Simulation summary

| crystal | space group | system | theory | result |
|---|---|---|---|---|
| α-quartz SiO$_2$ | - | (Va$_{\mathrm{O}}$ + C$_{\mathrm{Si}}$) complex, charge +2, atom: O with 3 Si at 1.77 to 1.81 Å, 1.8 Å from the defect | r2SCAN meta-GGA | ground-state Bader charge of O -1.65 e; change in O Bader charge relative to the perfect crystal -0.03 e |
| monoclinic HfO2 | P21/c | Sn on Hf's site, charge 0 | r2SCAN meta-GGA | O Bader charge (mean of 2 atoms, 2.0 Å from defect centre) -1.29 e; O Bader charge (mean of 3 atoms, 2.1 Å from defect centre) -1.32 e; Bader charge of one O atom 2.2 Å from the defect center -1.34 e; Bader charge of one O atom 2.4 Å from the defect center -1.34 e; Bader charge of one Hf atom 3.3 Å from the defect center 2.65 e; Hf Bader charge (mean of 3 atoms, 3.4 Å from defect centre) 2.65 e |